Task: estimate the r²SCAN result for monoclinic Sr-Mg-Ga compound Sr3Mg7Ga4 [No. 12].
Answer: bare plasma frequency ωpl 3.25 eV, root mean square (RMS) electron velocity on the Fermi surface 4.67 ×10⁵ m/s, ρ·λ 22.9 ×10⁻¹⁶ Ω m², lowest plasma frequency ωp 2.98 eV, ħω_p (max) 3.65 eV and resistivity–mean free path product along the best axis 17.8 ×10⁻¹⁶ Ω m²

Q: What does r²SCAN give for umangite (Cu3Se2)?
A: The bare plasma frequency ωpl is 2.17 eV, the root mean square (RMS) electron velocity on the Fermi surface is 2.04 ×10⁵ m/s, the ρ·λ is 23.3 ×10⁻¹⁶ Ω m², the lowest plasma frequency ωp is 2.14 eV, the ħω_p (max) is 2.19 eV and the resistivity–mean free path product along the best axis is 22.0 ×10⁻¹⁶ Ω m².

Task: estimate the r²SCAN result for rhombohedral Sc-Ir-Zn-Ga compound Sc4Ir2ZnGa [No. 166].
Answer: bare plasma frequency ωpl 3.89 eV, root mean square (RMS) electron velocity on the Fermi surface 5.00 ×10⁵ m/s, ρ·λ 17.4 ×10⁻¹⁶ Ω m², lowest plasma frequency ωp 3.85 eV, ħω_p (max) 3.91 eV and resistivity–mean free path product along the best axis 17.3 ×10⁻¹⁶ Ω m²

Q: What does r²SCAN give for SrCaNi4Ge2 [P-6m2]?
A: The bare plasma frequency ωpl is 5.27 eV, the root mean square (RMS) electron velocity on the Fermi surface is 5.91 ×10⁵ m/s, the ρ·λ is 10.9 ×10⁻¹⁶ Ω m², the lowest plasma frequency ωp is 1.75 eV, the ħω_p (max) is 6.33 eV and the resistivity–mean free path product along the best axis is 7.62 ×10⁻¹⁶ Ω m².